DFT results

According to RPBE on r²SCAN geometries, osmium in an interstitial position in IrO₂ (iridium oxide) in P4₂/mnm (remark: not checked against measurements; it pushes an atom of Ir off its site) has a solution energy (against bulk Os) of 5.59 eV. According to PBE0-D3(BJ) on r²SCAN+rVV10 geometries, one H2 molecule in Si-rich hydrogenated amorphous silicon nitride (a-SiN:H, 13 at.% H, Si₅₂N₅₆H₁₆ supercell) (lowest-energy interstitial site of one cell, centre 2.48 Å from the nearest pristine host atom, shortest nonbonded contact H···H 2.20 Å) (remark: not checked against measurements; the glass is a bond-switching model) has a solution energy (from the free gas, negative if bound) of -0.17 eV. At the HSE06 on r²SCAN geometries level, an extra Ca atom in amorphous Al3O3N (charge 0, mean over cells' lowest sites) (remark: not checked against measurements; a learned potential made the glass) shows a solution energy (against a free Ca atom) of -1.64 eV. According to PBEsol on r²SCAN geometries, a germanium-for-silicon substitution in RhSi (rhodium silicide) in Pnma (chemical potentials bounded by the elemental phases or spontaneous vacancy formation, competing compounds not considered) (remark: not checked against measurements) has a solution energy (Rh-rich, Ge from bulk Ge) of -1.10 eV and a solution energy (Si-rich, Ge from bulk Ge) of 0.67 eV. According to RPBE on r²SCAN geometries, tantalum in an interstitial position in Ni₃Si (trinickel silicide) in Pm-3m (remark: not checked against measurements; a lower, disordered structure isn't counted; it pushes an atom of Ni off its site) has a solution energy (against bulk Ta) of 3.44 eV. At the r²SCAN level, an Na atom inserted into amorphous Ru₈₀P₂₀ (optimized from starting points in the largest free-volume pockets, avg. over sites) (remark: not checked against measurements; a learned potential made the glass) shows a solution energy (against bulk Na) of 1.91 eV. According to PBEsol on r²SCAN geometries, an osmium-for-tantalum substitution in Ta₄N₃ in I4/mmm (defect rock-salt structure with ordered vacancies, lowest of the crystallographically distinct sites) (remark: not checked against measurements) has a solution energy (against bulk Os and bulk Ta) of 3.12 eV. At the PBEsol on rescaled r²SCAN geometries level, phosphorus in an interstitial position in WSi₂ (tungsten disilicide) in I4/mmm (lowest-energy site, P coordinated by 4 Si and 3 W, host Si atoms pushed off their lattice sites, referenced to P2 gas) (remark: not checked against measurements) shows a solution energy (without zero-point energy) of 5.22 eV and a solution energy (with zero-point energy from r2SCAN) of 5.28 eV.